DFT results

According to GW (G0W0 from PBEsol), NaHCl2 in #58 ([010] axis strained uniaxially by +1.5%) has a computed lowest direct band-gap energy E_dir of 8.264 eV.

At the HSE06 hybrid DFT level, BiGaCo2Nb2 in #122 shows a computed lowest direct band-gap energy E_dir of 1.328 eV, a directionally averaged hole effective mass (harmonic mean) of 0.716 m_e, a G_Hill of 87.32 GPa, a Hill-averaged Young's modulus of 224.0 GPa, an elastic constant C11 of 314.9 GPa and an elastic constant C12 of 104.4 GPa.

At the r2SCAN meta-GGA level, AlYCO in #186 shows a computed lowest direct band-gap energy E_dir of 2.494 eV.

At the CAM-B3LYP level, C22H18N4O6S2 in #14 ([100] axis strained by +1.5%, remaining dimensions unchanged) (remark: doubtful: the k-mesh, or the interpolation on it, may be too coarse) shows a computed lowest direct band-gap energy E_dir of 4.509 eV.